With GGA-PBEsol, we obtain for N_i at the (011) twin boundary in NiSi (MnP structure) (1.51 solutes per nm² of boundary) (remark: not checked against measurements) an energy of segregation from the same kind of site in bulk NiSi to the most stable site (negative if bound) of -0.27 eV.